Calculated properties

- Zn2InAl3O8 (space group No. 1), Ti substitutional on Al (Ti_Al) (site 3 of 3), 1/6 substitution: PET-OMat-S (machine-learned potential) energy of substitution 0.93 eV
- TiAl12 (space group No. 204): r²SCAN mean density of states in a window of roughly ±0.4 eV centred on E_F 0.511 states/eV per atom
- K2CuIrH6 (space group No. 164): r2SCAN+D3(BJ) electron effective mass 0.73 mₑ
- Y2S3 (space group No. 62), (010) facet, 3.8 Å thick: r²SCAN electron affinity χ 3.55 eV
- YNb2Pd9 (space group No. 123), neutral Pd monovacancy (V_Pd) (site 2 of 4), 24-atom supercell, elemental reference states: PBEsol defect formation energy 2.16 eV
- TiFe2Ir (space group No. 216), neutral antisite Ir on the Fe sublattice (Ir_Fe) (next to 4 Fe and 4 Ir), periodic cell with 32 atoms: PBEsol mean density of states in a window of roughly ±0.4 eV centred on E_F 0.639 states/eV per atom, DOS spin polarization near E_F -18.45 %, total spin magnetic moment of the cell 37.14 Bohr magnetons, largest single-site spin moment (m_max) 2.889 Bohr magnetons
- Sc3In2Al (space group No. 123), neutral Al monovacancy (V_Al), 24-atom supercell, elemental reference states: PBEsol defect formation energy 2.19 eV
- Co6Cu2AgAl6 (space group No. 69): PBEsol computed energy band gap 0.00 eV
- Ta5W2 (space group No. 166), (0001) facet, 6.5 Å thick: HISS mean density of states in a window of roughly ±0.2 eV centred on E_F 0.921 states/eV per atom
- NbVRu2 (space group P4/mmm), (110) surface, 6.2 Å film: r²SCAN surface energy 2.80 J/m²
- Ta3TiC3Si (space group No. 8): r²SCAN (remark: doubtful: this method may have relaxed the cell to another structure than the given one) mean density of states in a window of roughly ±0.4 eV centred on E_F 0.296 states/eV per atom
- ZrSe3 (space group No. 11), Te substitutional on Zr (Te_Zr), 1/8 substitution: HSE06 (remark: doubtful: it includes the strain energy of another functional's geometry) energy of substitution 5.79 eV
- Ru3IrS8 (space group R-3): HSE06 computed energy band gap 0.00 eV
- Y6CSe3S2 (space group No. 12): BEEF-vdW computed energy band gap 0.00 eV
- MnS6F2 (space group C2/m), sheet, 2 layers: HSE12s (remark: not the ground state) computed energy band gap 2.72 eV
- NbNi2Al (space group P4/mmm), (110) surface, 9.8 Å film: optB88-vdW mean density of states in a window of roughly ±0.2 eV centred on E_F 0.676 states/eV per atom
- Sc5Si3 (space group No. 193): HISS mean density of states in a window of roughly ±0.4 eV centred on E_F 0.420 states/eV per atom
- Na2LaTlI6 (space group No. 146), neutral antisite La on the Na sublattice (La_Na) (site 2 of 2), 30-atom supercell, elemental reference states: PBEsol defect formation energy 0.95 eV
- Au4Cu4Ge (space group No. 139), (001) facet, 3.8 Å thick: HSE06 (remark: doubtful) mean density of states in a window of roughly ±0.2 eV centred on E_F 0.416 states/eV per atom
- Sr2CaIn2As4 (space group C2/m): PBEsol VRH shear modulus G 21.52 GPa, Hill-averaged Young's modulus 55.50 GPa, Hill-averaged Poisson ratio 0.290, polycrystalline longitudinal sound velocity 3.736 km s⁻¹, polycrystalline shear wave velocity 2.033 km s⁻¹, elastic-constant Debye temperature T_D 226.8 K
- kesterite Cu2ZnSnSe4 (space group I-4), Sc substituting for Cu (site 1 of 2), 1 in 10: PBEsol (remark: doubtful) energy of substitution -1.65 eV
- Ag2ZnSnS4 (space group No. 121), Cd substitutional on Ag (Cd_Ag), 1/8 substitution: HSE06 computed largest energy gap near the Fermi level 1.047 eV, computed E_gap (HOMO-LUMO) 0.000 eV
- Ga3PAs2 (space group No. 12): PBEsol elastic-constant Debye temperature T_D 282.0 K
- InGa2N2As (space group No. 156), (11-20) facet, 7.1 Å thick: HSE06 computed direct gap E_g,dir 1.194 eV
- TiV3Pd8 (space group No. 12): HISS (remark: doubtful: it includes the strain energy of another functional's geometry) enthalpy of mixing ΔH_mix from the Immm end members VPd2 and TiPd2 2.093 meV/atom
- YAgS2, (001) surface slab, ~12 Å thick, indexed on the ordered crystal's axes, outermost S replaced by Se: HISS computed energy band gap 3.13 eV
- Bi4Sb2S2Te7, Cd substitutional on Bi (Cd_Bi) (site 2 of 4) in a sheet, with 25% cadmium: r²SCAN (remark: doubtful) b-axis lattice constant 22.24 angstrom
- TiRuSi (space group No. 189): PBEsol (remark: doubtful: the average over energy may be far from the value at the Fermi level itself, and can even change the other way) mean density of states in a window of roughly ±0.4 eV centred on E_F 0.714 states/eV per atom
- Ag2TeSe4 (space group No. 55): r2SCAN+rVV10 mean density of states in a window of roughly ±0.4 eV centred on E_F 0.408 states/eV per atom
- BaSc2As2 (space group No. 139): PBEsol K_0 45 GPa
- ZrSc7Pt4Zn2 (space group No. 12), closely spaced dopants: HISS mean density of states in a window of roughly ±0.4 eV centred on E_F 0.478 states/eV per atom
- IrCuAl6 (space group No. 123), neutral antisite Al on the Ir sublattice (Al_Ir), periodic cell with 32 atoms: r2SCAN+rVV10 mean density of states in a window of roughly ±0.4 eV centred on E_F 0.349 states/eV per atom